Computed values

| formula | case | functional | remark | result |
|---|---|---|---|---|
| a-Si₃N₄ with an areal density of 4.3 per nm² for NH₂ and 4.3 per nm² for NH | (cyclopentadienyl)tris(dimethylamido)zirconium adsorbed, supercell area of 1.16 nm² | transition-state theory on rev-vdW-DF2//r2SCAN+rVV10 | not checked against measurements; one patch of a glass that a learned potential made; the slab has a lower form | Arrhenius Ea for molecular desorption at 250 °C 0.86 eV; log10 k_des (k_des in s⁻¹) for desorption of the intact molecule at 150 °C 8.8; log10 k_des (k_des in s⁻¹) for desorption of the intact molecule at 250 °C 10.8; log10 k_des (k_des in s⁻¹) for desorption of the intact molecule at 350 °C 12.1; log10 k_des (k_des in s⁻¹) for desorption of the intact molecule at 450 °C 13.0 |
| non-crystalline SiO₂ with 4.1 surface OH groups per square nanometer | H2O adsorbed on a full inhibitor layer of methanesulfonic acid (bound by MeSO3H + OH* → CH3SO3* + H2O; 3.4 per nm²), supercell area of 1.45 nm² | transition-state theory on r2SCAN+rVV10 | this method missed its lab check on layers' densities and losses; one patch of a glass that a learned potential made; the slab has a lower form | Arrhenius Ea for molecular desorption at 250 °C 0.49 eV; log10 of the pre-exponential factor for molecular desorption in s⁻¹ at 250 °C 15.3; log10 k_des (k_des in s⁻¹) for desorption of the intact molecule at 150 °C 9.4; log10 k_des (k_des in s⁻¹) for desorption of the intact molecule at 250 °C 10.6; log10 k_des (k_des in s⁻¹) for desorption of the intact molecule at 350 °C 11.3; log10 k_des (k_des in s⁻¹) for desorption of the intact molecule at 450 °C 11.8 |
| bare W(110) surface | HfCl4 adsorbed on a full inhibitor layer of (dimethylamino)trimethylsilane (bound by SiMe3(NMe2) → SiC5H14N* + ½ H2; 2.0 per nm²), less one molecule per cell,, supercell area of 1.48 nm² | transition-state theory on r2SCAN+rVV10 | not checked against measurements; with estimated vibrations | Arrhenius Ea for molecular desorption at 250 °C 3.60 eV; log10 of the pre-exponential factor for molecular desorption in s⁻¹ at 250 °C 18.3; log10 k_des (k_des in s⁻¹) for desorption of the intact molecule at 150 °C -24.6; log10 k_des (k_des in s⁻¹) for desorption of the intact molecule at 250 °C -16.3; log10 k_des (k_des in s⁻¹) for desorption of the intact molecule at 350 °C -10.8 |
| amorphous HfO2 with 6.7 OH per nm² | HfCl4 adsorbed on a full inhibitor layer of butylphosphonic acid (bound by BuPO3H2 + OH* → PC4H10O3* + H2O; 3.3 per nm²), 1.19 nm² cell | transition-state theory on HSE06-D3(BJ)//r2SCAN+rVV10 | not checked against measurements; it binds more strongly between the inhibitors; one patch of a glass that a learned potential made; rates may be too high at low temperature; with estimated vibrations | Arrhenius Ea for molecular desorption at 250 °C 1.29 eV; log10 k_des (k_des in s⁻¹) for desorption of the intact molecule at 150 °C 2.0; log10 k_des (k_des in s⁻¹) for desorption of the intact molecule at 250 °C 5.0; log10 k_des (k_des in s⁻¹) for desorption of the intact molecule at 350 °C 7.0 |
| non-crystalline Al₂O₃ with 7.2 surface OH groups per square nanometer | bis(ethylbenzene)molybdenum adsorbed on a full inhibitor layer of aniline (bound by aniline + OH* → C6H6N* + H2O; 4.5 per nm²), less one molecule per cell,, supercell area of 1.11 nm² | transition-state theory on r2SCAN+rVV10 | not checked against measurements; one patch of a glass that a learned potential made; the slab has a lower form; with estimated vibrations | Arrhenius Ea for molecular desorption at 250 °C 0.77 eV; log10 of the pre-exponential factor for molecular desorption in s⁻¹ at 250 °C 18.4; log10 k_des (k_des in s⁻¹) for desorption of the intact molecule at 150 °C 9.2; log10 k_des (k_des in s⁻¹) for desorption of the intact molecule at 250 °C 11.0; log10 k_des (k_des in s⁻¹) for desorption of the intact molecule at 350 °C 12.2 |
| non-crystalline TiO₂ with 4.1 surface OH groups per square nanometer | HfCl4 adsorbed on a full inhibitor layer of 3-hexyne (bound by hexyne + H* → C6H11*; 2.7 per nm²), less one molecule per cell,, supercell area of 1.46 nm² | transition-state theory on r2SCAN+rVV10 | not checked against measurements; one patch of a glass that a learned potential made; with estimated vibrations | Arrhenius Ea for molecular desorption at 250 °C 2.26 eV; log10 of the pre-exponential factor for molecular desorption in s⁻¹ at 250 °C 16.8; log10 k_des (k_des in s⁻¹) for desorption of the intact molecule at 150 °C -10.1; log10 k_des (k_des in s⁻¹) for desorption of the intact molecule at 250 °C -4.9; log10 k_des (k_des in s⁻¹) for desorption of the intact molecule at 350 °C -1.4 |
| bare Ru(0001) | tricarbonyl(2,3-dimethylbutadiene)ruthenium adsorbed on a full inhibitor layer of pyridine (bound by pyridine → pyridine*; 2.5 per nm²), less one molecule per cell,, 1.57 nm² cell | transition-state theory on optB88-vdW//r2SCAN+rVV10 | not checked against measurements; with estimated vibrations | Arrhenius Ea for molecular desorption at 250 °C 3.09 eV; log10 k_des (k_des in s⁻¹) for desorption of the intact molecule at 150 °C -17.0; log10 k_des (k_des in s⁻¹) for desorption of the intact molecule at 250 °C -10.0; log10 k_des (k_des in s⁻¹) for desorption of the intact molecule at 350 °C -5.2 |